Computed values

Q: What does r2SCAN give for Cl substituting for Al at the Σ3 (112)[1-10] symmetric tilt grain boundary in CsCl-type NiAl (4.98 solute atoms per nm²) (remark: the solute changed the boundary's structure)?
A: The minimum Cl-Ni internuclear distance is 2.23 Å, the minimum Cl-Al internuclear distance is 2.35 Å, the Bader partial charge on the Cl solute is -0.88 e and the expansion normal to the boundary relative to the clean boundary is 0.43 Å.